At the r2SCAN+rVV10//rev-vdW-DF2 level, the decomposition of surface-bound H2O to surface-bound OH and H on Ir(111) with 2.9 coadsorbed CH2CHCH2 per nm² (periodic surface cell of 1.03 square nanometres) (remark: not checked against measurements) shows a ΔEr (each adsorbed species calculated separately) of -0.23 eV.
According to RPBE//rev-vdW-DF2, the loss of one H atom from adsorbed RuH(PF3) to the Al/Ru-terminated RuAl(110) surface, leaving Ru(PF3)* and H* (remark: this method puts whole depositions too far uphill; a ligand is bound by another atom than usual) has a ΔEr (each adsorbed species calculated separately) of 0.15 eV.